Calculated properties

When a surface O atom (bonded to 2 H and Ga; donating 2 H bonds to O; 0.1 Å below the adsorbate-free surface's top heavy atom) beside the adsorbed product of the step O-H* + Si2Cl6 → O-Si(SiCl3)Cl2* + HCl (SiCl3 = trichlorosilyl) on GaN(0001) slab with a mixed top termination of 75% Ga–OH and 25% Ga–H2O (coverage = 0.95/nm2) is calculated with r2SCAN on r2SCAN+rVV10 geometries (remark: the slab has an unscreened polarization field; the surface is metastable, as it has a lower form; the product may have lower forms), the atoms-in-molecules (AIM) charge on O in the ground state is -1.33 e and the Bader atomic charge q(O) in the core-hole final state, hole charge counted is -0.85 e.
When Cr replacing Zr in monoclinic O2Zr in #14 (q = +2) is calculated with r²SCAN (remark: metastable, as the same atoms form a lower defect; the ground state's spin is unsure), the mean net Bader charge of 2 oxygen atoms located 1.7 Å from the center of the defect (algebraically lower of 2 site types there) is -0.98 e, the Bader charge on a single O atom at 1.7 Å from the defect centre, the higher of 2 distinct values there is -0.91 e, the Bader charge on a single O atom at 1.9 Å from the defect centre is -1.15 e, the Bader charge on a single O atom at 2.0 Å from the defect centre is -1.21 e, the Bader charge on a single O atom at 2.3 Å from the defect centre is -1.29 e and the Bader charge on a single O atom at 2.9 Å from the defect centre is -1.28 e.
We ran r²SCAN on the Ta–H complex (Ta_{Hf}–H_{i}) in monoclinic HfO2 (charge 0, atom: O with 1 Ta at 1.97 Å and 2 Hf at 2.09 to 2.18 Å, 2.0 Å from the defect) and found that its QTAIM atomic charge of O in the ground state is -1.25 e and its Δq_Bader(O) relative to the pristine bulk is 0.04 e.
When a surface O atom (bonded to Si, and to Ru of the adsorbate; 0.3 Å below the adsorbate-free surface's top heavy atom) beside the adsorbed product of the step O-Ru(C5H5)* + H2O + H2O → O-Ru(OH)* + CpH + H2O (earlier: RuCp2 binds at O-H and loses Cp as CpH) on α-cristobalite SiO2(101) slab with single (Q3) silanols at a coverage of 4.9 nm⁻² (coverage = 0.61/nm2) is calculated with r2SCAN on r2SCAN+rVV10 geometries (remark: the product may have lower forms), the atoms-in-molecules (AIM) charge on O in the ground state is -1.39 e, the Bader atomic charge q(O) in the core-hole final state, hole charge counted is -0.81 e, the ground-state local spin moment of O is 0.14 μB and the on-site spin magnetic moment μs of O (XPS final state, with core hole) is 0.04 μB.
When a surface O atom (bonded to H and 2 La, and to Hf of the adsorbate; donating an H bond to O; 0.1 Å above the adsorbate-free surface's top heavy atom) beside the adsorbed product of the step O-H* + Hf(NEtMe)4 → O-Hf(NEtMe)3* + HNEtMe on hydroxylated hexagonal La2O3(0001) (10.0 OH/nm²) (coverage = 0.83/nm2) is calculated with r2SCAN on r2SCAN+rVV10 geometries (remark: one of several forms of this termination; the surface is metastable, as it has a lower form; the product may have lower forms; a little less sure, as it converged slowly), the Bader atomic charge q(O) in the core-hole final state, hole charge counted is -0.88 e.
We ran r2SCAN on r2SCAN+rVV10 geometries on an O atom (in C3H8AlO2; bonded to H and Al) of the adsorbed product of the step O-AlMe(OiPr)* + H2O → O-Al(OH)(OiPr)* + CH4 (earlier: AlMe2(OiPr) monomer binds at O-H and loses Me as CH4) on amorphous Ta2O5 surface at a coverage of 4.7 OH per nm² (coverage = 0.79/nm2) (remark: one small patch, and a learned potential made the glass; the surface is metastable, as it has a lower form; the product may have lower forms) and found that its atoms-in-molecules (AIM) charge on O in the ground state is -1.45 e, its Bader atomic charge q(O) in the core-hole final state, hole charge counted is -0.87 e and its ΔN_Bader of the adsorbate (core-hole state minus ground state, overestimates charge transfer) is 0.12.
When Ge on Al's site next to Y on Al's site in α-Al2O3 in R-3c (charge -1) is calculated with r²SCAN, the Bader charge on a single O atom at 1.2 Å from the defect centre is -1.53 e, the Bader charge on a single O atom at 2.0 Å from the defect centre is -1.62 e, the Bader charge on a single O atom at 2.1 Å from the defect centre is -1.63 e, the Bader charge on a single Al atom at 2.3 Å from the defect centre is 2.52 e, the Bader charge on a single Al atom at 2.5 Å from the defect centre is 2.52 e and the Bader charge on a single O atom at 2.6 Å from the defect centre is -1.61 e.
We ran r²SCAN on Os replacing Ti in tetragonal O3SrTi in #140 (charge +4, atom: O with 1 Os at 1.86 Å, 1 Ti at 2.19 Å and 4 Sr at 2.78 to 2.92 Å, 1.9 Å from the defect) and found that its QTAIM atomic charge of O in the ground state is -1.05 e.
When the Zn–vacancy complex (Zn_{Ga}–V_{O}) in beta-Ga2O3 (charge -1, on the O site with 3 Ga at 1.84 to 1.94 Å and the Ga site with 6 O at 1.94 to 2.07 Å, atom: O with 3 Ga at 1.85 to 2.03 Å and 1 Zn at 2.06 Å, 2.1 Å from the defect) is calculated with r²SCAN (remark: the vacancy's electrons may be shared out unevenly), the QTAIM atomic charge of O in the ground state is -1.31 e and the Δq_Bader(O) relative to the pristine bulk is 0.00 e.
When Bi on Ti's site in anatase TiO2 in I41/amd (charge -1) is calculated with r²SCAN, the mean Bader charge on 4 O atoms at 2.2 Å from the defect centre is -1.16 e, the mean Bader charge on 2 O atoms at 2.3 Å from the defect centre is -1.17 e, the mean Bader charge on 4 Ti atoms at 3.2 Å from the defect centre is 2.31 e, the mean Bader charge on 4 Ti atoms at 3.9 Å from the defect centre is 2.31 e, the Bader charge on a single O atom at 3.9 Å from the defect centre is -1.17 e and the mean Bader charge on 2 O atoms at 4.4 Å from the defect centre is -1.15 e.
We ran r²SCAN on the W–vacancy complex (W_{Hf}–V_{O}) in HfO4Zr in #7 (polar orthorhombic phase, Hf and Zr in alternate (001) planes, charge -2, on the O site with 2 Zr at 2.04 to 2.16 Å and 1 Hf at 2.13 Å, atom: O with 1 W at 2.04 Å, 1 Zr at 2.10 Å and 1 Hf at 2.13 Å, 2.0 Å from the defect) and found that its QTAIM atomic charge of O in the ground state is -1.28 e and its Δq_Bader(O) relative to the pristine bulk is 0.04 e.
When cleavage through a sheet of interstitial O in the (0001) plane of Co in #194 (O coverage 4.78 atoms nm⁻² or 1 per 4 primitive 1×1 cells of the plane, no net cell charge, cut through a 1.98 Å interlayer gap, O embedded in the bulk before separation) is calculated with PBEsol, the q_Bader(O) is -1.10 e, the minimum O-Co distance is 1.875 angstrom, the atomic magnetic moment of oxygen is 0.12 μB and the dilation normal to the plane of the sheet is 0.24 angstrom.
When an added O atom (bonded to 5 Ta at 2.18 to 2.59 Å; in the electrode's outer plane) at O on N's site (in the electrode's outer plane) in a stack of amorphous SiO2 between TaN(001) electrodes with 4.0 more O per nm² is calculated with r²SCAN (remark: one small model of the interface), the oxygen net charge from Bader partitioning of the ground-state density is -1.40 e.
When the Mg–Mo complex (Mg_{In}–Mo_{In}) in bixbyite In2O3 (charge state +2, on the In site with 6 O neighbors at 2.18 Å and the In site with 6 O neighbors at 2.13–2.23 Å) is calculated with r²SCAN, the Bader charge on a single O atom at 1.3 Å from the defect centre is -1.27 e, the Bader charge on a single O atom at 1.4 Å from the defect centre is -1.10 e, the Bader charge on a single O atom at 2.5 Å from the defect centre is -1.33 e, the O QTAIM charge (single atom, 2.7 Å from the defect centre, lower-valued of 2 site types there) is -1.32 e, the Bader charge on a single O atom at 2.7 Å from the defect centre, the higher of 2 distinct values there is -1.14 e and the Bader charge on a single O atom at 2.8 Å from the defect centre is -1.25 e.
When an extra O atom in amorphous NbN (in one cell, at the highest saddle of the easiest endless path, with nearby atoms Nb 1.97, Nb 2.06, Nb 2.10, Nb 2.35 Å away) is calculated with r²SCAN (remark: a learned potential made the glass), the Bader atomic charge q(O) is -1.25 e, the approx. partial volume V_O is 14.0 Å3 and the largest displacement of any host atom (here N) is 0.92 angstrom.